Crystal & Method & Remark & Length of the breaking Cl-Si bond in the transition state [angstrom] & Magnitude of the TS imaginary frequency with the slab atoms held fixed [cm⁻¹] & net QTAIM charge on the adsorbate in the transition state [e] & ZPE correction to the forward barrier [eV] \\
\hline
elementary step cyclo[CH(SiCl)CHCHCHCH]* → cyclo[CH(Si)CHCHCHCH]* + Cl* on the Ni/Si-terminated NiSi(111) surface & rev-vdW-DF2 & - & 2.32 & 26 & -1.04 & 0.01 \\
Cl atom transfer from adsorbed SiBrCl₂ to the Si-terminated C54-TiSi₂(111) surface, leaving SiBrCl* & rev-vdW-DF2 & - & 2.85 & 55 & -0.83 & -0.01 \\
the reaction SiCl3* → SiCl2* + Cl* on Si-terminated IrSi(011) (axes b < a < c) & rev-vdW-DF2 & - & 2.49 & 83 & -0.01 & -0.01 \\
loss of one Cl atom from adsorbed SiBr₂Cl to the surface, forming SiBr₂* and Cl*, on Si-terminated Mo₅Si₃(110) & rev-vdW-DF2 & further bonds break past the saddle & 3.07 & 50 & -0.89 & -0.03 \\